| Crystal | Symmetry | Case | Functional | Remark | Result | observed |
|---|---|---|---|---|---|---|
| Gd4Ni2Si2Bi | Pnma | - | r²SCAN | - | ΔE_f -0.83 eV/atom | - |
| magnesioferrite (Fe2MgO4) | - | - | r2SCAN+U | - | ΔE_f -2.07 eV/atom | formation enthalpy -1427 kJ/mol (magnesioferrite, inverse spinel, 298 K) |
| Ti4Rh3 | R-3 | - | r²SCAN | - | bulk elastic modulus 190 GPa | - |
| Ruddlesden–Popper Sr3Ti2O7 | I4/mmm | gap: HSE06, wavelength: 589, thickness: 500 | r²SCAN | - | calculated E_P at the smallest direct gap 0.40 eV | - |
| MoLu2O6 | C2/c | (4 2 -1)-oriented surface | r²SCAN | - | γ_surf 0.88 J/m2 | - |
| MgCaSrSi2O7 | P21 | - | G0W0 with the Bethe-Salpeter equation (from r2SCAN) | - | lowest zero-momentum exciton energy E_X (G0W0/BSE) 7.27 eV; calculated exciton binding energy included in the optical gap 0.89 eV | - |
| ordered CdTe0.5Se0.25S0.25 | I-42m | interstitial Mg (Mg_i) | a hydrogen-like model (on r2SCAN+rVV10's band mass) | a hydrogen-like estimate | E_C − E_D 0.01 eV; trap depth of the deepest defect level, relative to the nearest band edge 0.06 eV | - |
| Nb2ZrC3 | Immm | - | r²SCAN | - | ΔE_f -0.77 eV/atom | - |
| natisite-type VLi2SiO5 | - | neutral O vacancy defect (Va_O) | r2SCAN+U | - | ΔM_tot per vacancy 2 Bohr magnetons | - |
| BiAlMg14 | P-6m2 | - | r²SCAN | - | ΔE_f -0.01 eV/atom | - |
| Bi2NiO6 | P42/mnm | - | r2SCAN+U+rVV10 | - | ΔE_f -1.06 eV/atom | - |
| FeNi8 | I4/mmm | - | r²SCAN | - | average volume per atom 10.6 Å3/atom | - |
| FeAs2O6 | P-31m | - | r²SCAN | - | calculated band-gap energy 0.59 eV | - |
| NbSr2O4Cl | Pbcm | F-on-O substitution (FO) | the study of a defect in HSE06 (on r2SCAN's structures) | - | dopant donor level below the CBM (HSE06) 1.74 eV; defect acceptor ionization energy E_A − E_V calculated with HSE06 4.98 eV; deepest defect level from the nearest band edge (HSE06) 1.74 eV | - |
| CuYSb2 | P4/nmm | (1 0 2)-oriented surface | the study of adsorption in HSE06 (starting from r2SCAN's structures) | - | DFT-HSE06 adsorption energy of atomic hydrogen -0.24 eV | - |
| SbTe3 | P4/mmm | - | r2SCAN+rVV10 | - | average volume per atom 31.3 Å3/atom | - |
| LiPdSn2 | R3m | - | r2SCAN+rVV10 | - | magnetic moment 0.00 μ_B/atom | - |
| PaAl3 | P63/mmc | - | r²SCAN | - | G 54 GPa; Young modulus 137 GPa | - |
| Hg2Ti5C3 | R-3m | (01-18)-oriented surface | r²SCAN | - | work function φ 3.55 eV | - |
| Cd4Dy | Imma | - | r²SCAN | - | G 20 GPa; Young modulus 54 GPa | - |
| Ga2MgLi | F-43m | - | r2SCAN+rVV10 | - | average volume per atom 17.2 Å3/atom | - |
| CuSbSe | Pnma | - | r2SCANh | - | calculated smallest direct gap 0.57 eV; crystal density 5.91 g/cm³; E_compound − E_competing phases -19 meV per atom | - |
| Sn3NiHf5 | P63/mcm | - | r²SCAN | - | ΔE_f -0.46 eV/atom | - |
| Mg3SeS2 | P-3m1 | (01-12)-oriented surface | r2SCAN+rVV10 | - | valence band maximum below the vacuum level 5.21 eV | - |
| CaZrO3 | Cmcm | (001) surface | r2SCAN+rVV10 | from the mean of two faces 0.8 eV apart; about 1.3 eV more on a face of like energy; the crystal distorts in a learned potential | χ (semilocal DFT) 1.18 eV; IE (semilocal DFT) 5.35 eV | - |
| Hg8Bi | P-1 | (010) surface | r²SCAN | - | γ_surf 0.30 J/m2 | - |
| AlNb2C MAX phase | P63/mmc | - | GGA-PBEsol | - | magnetic moment 0.00 μ_B/atom | - |
| Fe3Re7 | P21 | - | r²SCAN | - | ΔE for the lowest-energy site swap of two unlike atoms 0.17 eV | - |
| C6O3N6 | P21/c | - | r2SCAN+rVV10 | - | bulk elastic modulus 10 GPa | - |
| Cd2SiTe4 | I-4 | neutral Te vacancy, Te-rich | r²SCAN | - | formation enthalpy 2.17 eV | - |
| SmRb3F6 | P21/c | - | GW (G₀W₀@r2SCAN) | 4f levels left out | calculated band-gap energy 10.53 eV | - |
| La2CaSb2 | P4/mbm | - | r2SCAN+rVV10 | - | magnetic moment 0.00 μ_B/atom | - |